[r2SCAN] tetragonal intermetallic Y2IrGa8 [P4/mmm]: plasma frequency = 5.18 eV, rms Fermi velocity = 7.69 ×10⁵ m/s, resistivity times mean free path = 14.9 ×10⁻¹⁶ Ω m², lowest plasma frequency = 3.59 eV, highest plasma frequency = 5.82 eV, resistivity times mean free path along best axis = 12.1 ×10⁻¹⁶ Ω m²
[r2SCAN+rVV10] monoclinic YAg(IO3)4 [Cc]: energy above hull = 0.0 meV/atom, cohesive energy = 3.56 eV/atom, density = 5.55 g/cm³, formation energy with spin-orbit coupling = -0.902 eV/atom
[r2SCAN] rhombohedral PdCr6S8 (palladium chromium sulfide) [R-3]: bulk over shear modulus = 1.85, longitudinal sound speed = 4.65 km/s, transverse sound speed = 2.61 km/s, mean sound speed = 2.90 km/s, Debye temperature = 330 K, minimum lattice thermal conductivity = 0.80 W/(m K)
[r2SCAN+U+rVV10 shifted to the HSE06 gap] orthorhombic Na4AgVCl8 (sodium silver vanadium chloride) [Cmmm]: refractive index at long wavelengths = 1.73, electronic permittivity = 3.01, refractive index at 589 nm = 1.88, birefringence at long wavelengths = 0.144, birefringence at 589 nm = 0.463, onset of direct absorption at 1 per μm = 2.34 eV
[r2SCAN] monoclinic intermetallic MgPd2Pt4 [C2/m]: mean Bader basin volume (Mg) = 5.1 Å³, mean Bader basin volume (Pd) = 16.3 Å³, mean Bader basin volume (Pt) = 17.2 Å³
[r2SCAN] YCu6Al6 [Immm]: mean Bader charge (Y) = 1.53 e, mean Bader charge (Cu) = -1.06 e, mean Bader charge (Al) = 0.81 e
[r2SCAN] orthorhombic intermetallic Sc5TiCo6 [Cmmm]: magnetisation = 0.12 T, spin polarisation at Fermi level = 38 %
[r2SCAN+rVV10] Cs2CdI2Cl2 [I4/mmm]: volume = 38 Å³/atom
[r2SCAN] tetragonal intermetallic La4CuAg [P4/mmm]: field gradient Vzz (Cu) = -1.52 ×10²¹ V/m², field gradient's asymmetry (Cu) = 0.00, quadrupole coupling size (Cu) = 8.10 MHz, highest NQR line (Cu) = 4.05 MHz, field gradient Vzz (Ag) = -3.08 ×10²¹ V/m², field gradient's asymmetry (Ag) = 0.00
[r2SCAN + spin-orbit coupling] sillenite Bi12CoO20: spin magnetisation = 0.11 T
[r2SCAN] hexagonal MnPtGe (manganese platinum germanide) [P-6m2]: reflectance (450 nm) = 50 %, reflectance (550 nm) = 52 %, reflectance (633 nm) = 50 %, reflectance (650 nm) = 50 %
[r2SCAN] HfMnSb2 [P-3m1]: shear modulus = 42.3 GPa, Young's modulus = 105 GPa, Poisson ratio = 0.24, density = 8.45 g/cm³, hydrostatic bulk modulus = 67.3 GPa, universal anisotropy index = 0.79
[r2SCAN] tetragonal intermetallic CaMg8Rh4 [I4/mmm]: mean Bader charge (Ca) = 1.32 e, mean Bader charge (Mg) = 1.38 e, mean Bader charge (Rh) = -3.09 e
[r2SCAN] monoclinic intermetallic Pd4Pt2Zn [C2/m] (remark: metallic, and in good metals electrons carry most of the heat): bulk over shear modulus = 3.52, longitudinal sound speed = 4.43 km/s, transverse sound speed = 2.01 km/s, mean sound speed = 2.26 km/s, Debye temperature = 275 K, minimum lattice thermal conductivity = 0.78 W/(m K)
[r2SCAN+rVV10] rhombohedral PbSn2As2 (lead tin arsenide) [R-3m]: resistivity times mean free path along worst axis = 26.0 ×10⁻¹⁶ Ω m²
[r2SCAN+rVV10] triclinic C12H14CoN4O4S2 [P-1]: electrons per atom (filled shells, Co 3d) = 7.2, band centre from the valence band top (filled shells, Co 3d) = -1.99 eV, electrons per atom (filled shells, C 2p) = 2.5, band centre from the valence band top (filled shells, C 2p) = -5.69 eV, electrons per atom (filled shells, O 2p) = 4.8, band centre from the valence band top (filled shells, O 2p) = -5.07 eV
[r2SCAN+rVV10] Fr2ICl [R-3m]: nearest neighbours (Fr–Cl) = 3.56 Å, nearest neighbours (Fr–I) = 3.87 Å
[r2SCAN] Ta2Ir2SnGe [Pm]: formation energy = -0.6 eV/atom
[r2SCAN] AuSn3 [I-42m]: mean Bader charge (Au) = -0.95 e, mean Bader charge (Sn) = 0.32 e
[r2SCAN] Lu3Ru2Hg [P4/mmm]: formation energy = -0.5 eV/atom
[r2SCAN] Ba2Pd4In3Ga [P-4m2]: absorption of a small sphere in water (400 to 700 nm) = 33 μm²/μm³, absorption of a small sphere in water (700 to 1350 nm) = 4.7 μm²/μm³
[r2SCAN+U] orthorhombic NiCo3O8 (nickel cobalt oxide) [Cmc21]: largest spin moment within a sphere = 0.98 μB, best other order less best altermagnet = -2.9 meV per magnetic atom
[r2SCAN+rVV10] tetragonal RbAtF [I4/mmm]: mean Bader basin volume (Rb) = 27.1 Å³, mean Bader basin volume (At) = 47.0 Å³, mean Bader basin volume (F) = 18.1 Å³
[r2SCAN] hexagonal intermetallic LaPt4In4 [P63/mmc]: colour CIELAB (L*) = 76, colour CIELAB (a*) = 1, colour CIELAB (b*) = 3, colour CIELAB (C*) = 3
[r2SCAN] trigonal K2Hf(PO4)2 [P-3]: shear modulus = 25.8 GPa, Young's modulus = 64.8 GPa, Poisson ratio = 0.26, density = 3.57 g/cm³, hydrostatic bulk modulus = 42.3 GPa, universal anisotropy index = 1.0
[r2SCAN] tetragonal intermetallic La5Ir2AgIn2 [P4/mbm]: resistivity times mean free path along worst axis = 59.9 ×10⁻¹⁶ Ω m²
[r2SCAN] orthorhombic YCu5S4 (yttrium copper sulfide) [Immm]: r2SCAN gap without the coupling = 0.48 eV
[HSE06] tetragonal ordered Cs0.8Rb0.2F [I4/m]: theoretical band gap = 7.3 eV
[r2SCAN] tetragonal intermetallic TiW7 [P4/mmm]: theoretical band gap = 0.0 eV
[r2SCAN shifted to the HSE06 gap] orthorhombic Ba2MnN3 (barium manganese nitride) [Cmce]: refractive index at 589 nm (along a) = 3.02, refractive index at 589 nm (along b) = 2.94, refractive index at 589 nm (along c) = 3.23
[r2SCAN] orthorhombic intermetallic SrNiIn4 [Cmcm]: unscreened plasma energy of free electrons = 4.95 eV, least unscreened plasma energy over polarisations = 4.03 eV, lowest plasmon = 11.58 eV, plasmonic quality −ε1/ε2 at 633 nm = 0.60, sunlight absorbed by an opaque piece = 31 %, daylight through a 10 nm film = 23 %
[r2SCAN] orthorhombic Sr3Pd2Ge3 (strontium palladium germanide) [Cmcm]: states at the Fermi level = 0.70 per eV per atom